| Compound | Symmetry | Theory | ΔHf [eV per atom] |
|---|---|---|---|
| Pt2Ir | P-3m1 | GGA-PBEsol | 0.06 |